Simulation summary

F_O-doped rutile-type GeO$_{2}$ (P42/mnm) at 2.08% O-site occupancy (1.5×10^21 cm^-3), non-SOC calculation, ordered array of neutral impurities, host at its undoped r2SCAN lattice constants; r²SCAN (remark: not checked against measurements); free electrons per dopant: 1
Ce-doped β-Ga$_{2}$O$_{3}$ (C2/m, 1.67% of Ga sites substituted, 6.3×10²⁰ cm⁻³), periodic supercell, dopant charge state q = 0, site next to 6 O, undoped r2SCAN cell parameters, SOC not included; r²SCAN (remark: not checked against measurements; one dopant per cell can't show mixed charge states; dopant states pin the Fermi level, so the carrier count is an estimate); free electrons per dopant: 0.28
crystalline BAs (F-43m) containing 3.12 Si_B impurities per hundred B sites (1.1×10²¹ cm⁻³), non-SOC calculation, ordered array of neutral impurities, host at its undoped r2SCAN lattice constants; TASK on r2SCAN geometries (remark: not checked against measurements); free electrons per dopant: 1
Zn$_{2}$SnO$_{4}$ (P$_{4122}$) with 25% of the Sn sites occupied by Ta (3.1×10²¹ cm⁻³), non-SOC calculation, ordered array of neutral impurities, host at its undoped r2SCAN lattice constants; r²SCAN (remark: not checked against measurements; one dopant per cell can't show mixed charge states); free electrons per dopant: 1
crystalline ZnSe (F-43m) containing 6.25 Br_Se impurities per hundred Se sites (1.4×10²¹ cm⁻³), non-SOC calculation, ordered array of neutral impurities, host at its undoped r2SCAN lattice constants; TASK on r2SCAN geometries (remark: not checked against measurements); free electrons per dopant: 1
MgZnO2 (Pmc21) with Nb on 6.25% of the Zn sites (1.3×10²¹ cm⁻³), ordered alloy, periodic array of neutral dopants, at the undoped r2SCAN lattice, no spin-orbit coupling; TASK on r2SCAN geometries (remark: not checked against measurements; one dopant per cell can't show mixed charge states); free electrons per dopant: 1
GaP (F-43m) with Se replacing 3.12% of the P atoms (7.7×10²⁰ cm⁻³), non-SOC calculation, ordered array of neutral impurities, host at its undoped r2SCAN lattice constants; r²SCAN (remark: not checked against measurements); free electrons per dopant: 1
MgZnO$_{2}$ in space group Pmc2₁ doped to 2.6×10²¹ cm⁻³ with In on the Zn sublattice (12.5% of sites), ordered alloy, periodically repeated neutral dopants, lattice constants fixed at the undoped r2SCAN values, no SOC; HSE06 on r2SCAN geometries (remark: not checked against measurements); free electrons per dopant: 1; calculated E$_{g}$ (undoped host): 3.845 eV
InAlP$_{2}$:Se (space group P-4m2) with Se substituting 6.25% of P, [Se_P] = 1.4×10²¹ cm⁻³, ordered alloy, periodically repeated neutral dopants, lattice constants fixed at the undoped r2SCAN values, no SOC; HSE06 on r2SCAN geometries (remark: not checked against measurements); free electrons per dopant: 1; calculated E$_{g}$ (undoped host): 2.266 eV
AlAs (F-43m) with Se replacing 3.12% of the As atoms (6.8×10²⁰ cm⁻³), non-SOC calculation, ordered array of neutral impurities, host at its undoped r2SCAN lattice constants; r²SCAN (remark: not checked against measurements); free electrons per dopant: 1
MoSe$_{2}$ (2H polytype, P63/mmc) containing 5.0×10²⁰ Cl atoms per cm³ on 1.56% of its Se lattice sites, bulk layered crystal, periodic neutral dopants, undoped r2SCAN+rVV10 lattice, site symmetry 3m, no SOC; r2SCAN on r2SCAN+rVV10 geometries (remark: not checked against measurements; another form is close in energy, and other methods may prefer it; one dopant per cell can't show mixed charge states); free electrons per dopant: 1
P-doped β-Ga$_{2}$O$_{3}$ (C2/m, 1.67% of Ga sites substituted, 6.3×10²⁰ cm⁻³), neutral dopant in a periodic supercell, site coordinated by 4 O, undoped r2SCAN lattice parameters, C$_{s}$ site symmetry, without SOC; r²SCAN (remark: not checked against measurements); free electrons per dopant: 2
CdTe (F-43m) with Br replacing 1.56% of the Te atoms (2.3×10²⁰ cm⁻³), ordered doping with neutral centers, lattice parameters constrained to undoped r2SCAN+rVV10 values, excluding spin-orbit coupling; TASK on r2SCAN geometries (remark: not checked against measurements); free electrons per dopant: 1
rhombohedral (R3m) InGaZnO$_{4}$ in which 6.25% of the Zn is replaced by B ([B] = 7.7×10²⁰ cm⁻³), Ga and Zn ordered into separate layers, periodic C$_{1h}$ impurity centers in the neutral charge state, lattice vectors from r2SCAN before doping, SOC off; TASK on r2SCAN geometries (remark: not checked against measurements; another form is close in energy, and other methods may prefer it); free electrons per dopant: 1
silicon-doped InAlP$_{2}$ (P-4m2) containing 3.4×10²⁰ cm⁻³ of substitutional Si_In (3.12% of that sublattice), ordered alloy, periodically repeated neutral dopants, lattice constants fixed at the undoped r2SCAN values, no SOC; r²SCAN (remark: not checked against measurements); free electrons per dopant: 1